DFT results

C15H6BrNO3 [No. 2] by r2SCAN+rVV10 → mean Bader charge (C) 0.24 e, mean Bader charge (H) 0.20 e, mean Bader charge (O) -1.18 e, mean Bader charge (N) -1.28 e, mean Bader charge (Br) -0.02 e